InGaAlP₃ in P3m1, no. 156
functional: PET-MAD-S 1.6+D3(BJ) (machine-learned potential)
G_VRH: 41.25 GPa
Young's modulus (Voigt–Reuss–Hill average): 104.8 GPa
C11: 137.1 GPa
C12: 47.83 GPa
C13: 39.38 GPa
C33: 158.0 GPa

CdAl4 in R-3m, +1% uniaxial strain along [11-20]
functional: DFT-PBEsol
remark: doubtful
density of states N(E) averaged over approximately E_F ± 0.2 eV: 0.429 states/eV per atom